First-principles data

| Formula | Case | Method | Remark | min. Ru-Ru bond distance [Å] | Longest Ru–Ru bond length [Å] | d$_{min}$(Ru_surf–C_ads) [Å] | max. Ru-C bond length (substrate-adsorbate) [Å] | d(Ru–Pt_ads) [Å] |
|---|---|---|---|---|---|---|---|---|
| bare Ru(0001) | surface Ru atom (bonded to 9 Ru, and to 2 C and Pt of the adsorbate; 0.2 Å above the adsorbate-free surface's top heavy atom) beside intact adsorbed Pt(MeCp)Me3, coverage 0.99 per nm² | r2SCAN+rVV10 | partly dissociated, with a bond stretched by over 18%; at best metastable, as a reacted form is lower | 2.69 | 2.76 | 2.18 | 2.20 | 2.90 |